Simulation summary

| formula | space group | method | remark | result |
|---|---|---|---|---|
| MnKCs₂Cl₆ | I4/mmm, No. 139 | r²SCAN+U+rVV10 | - | energy above hull (E_hull) 13 meV per atom; crystal density 3.16 g cm⁻³ |
| Ta5GaB2 | I4/mcm | r²SCAN | - | 400–700 nm absorption cross section per volume of a sphere in water in the small-particle limit 13 μm²/μm³; 700–1350 nm absorption cross section per volume of a sphere in water in the small-particle limit 5.3 μm²/μm³ |
| CmCoH₆ | R-3m, No. 166 | r²SCAN shifted to the HSE06 gap | - | n(E ⊥ c) at 589 nm 2.80; nc(589 nm) 2.92 |
| PdAuV2S4 | P-3m1 | r²SCAN | - | density of states at the Fermi energy including spin-orbit interaction 0.44 per eV per atom |
| Co₉Ta₂Zr | R-3m, No. 166 | r²SCAN | - | ΔEf -0.09 eV per atom |
| Y5Fe | C2/m | r²SCAN | - | modulus of elasticity in shear 26.9 GPa; modulus of elasticity 66.8 GPa; Poisson ratio (ν) 0.24; crystal density 4.72 g cm⁻³; modulus of hydrostatic compression 43.1 GPa; universal anisotropic index 0.29 |
| PdRb₂BrCl₃ | Amm2, No. 38 | r²SCAN+rVV10 | - | B0 15 GPa |
| Sn₆TeSe₅ | C2/m, No. 12 | r²SCAN+rVV10 | - | 400–700 nm absorption cross section per volume of a sphere in water in the small-particle limit 8.5 μm²/μm³; 700–1350 nm absorption cross section per volume of a sphere in water in the small-particle limit 2.0 μm²/μm³ |
| Zn₈MgSc₂ | Immm, No. 71 | r²SCAN | - | 400–700 nm absorption cross section per volume of a sphere in water in the small-particle limit 14 μm²/μm³; 700–1350 nm absorption cross section per volume of a sphere in water in the small-particle limit 3.7 μm²/μm³ |
| samarium iron garnet (Fe₅Sm₃O₁₂) | - | HSE | 4f moments left out | largest magnitude of the magnetisation integrated over one Fe-centred atomic sphere 4.03 μB |
| RhNb₂Ta | Ama2, No. 40 | r²SCAN | - | density of states at the Fermi energy including spin-orbit interaction 0.49 per eV per atom; cohesive energy per atom with spin-orbit coupling (SOC) 6.70 eV per atom |
| C₁₆H₃₀Cl₄N₄O₂U | P-1, No. 2 | r²SCAN+rVV10 | - | calculated Eg (direct) 2.52 eV; calculated band gap in the presence of spin-orbit coupling 2.34 eV |